r²SCAN predicts that BaB2GeO6 (R-3) has a compression modulus of 123 GPa.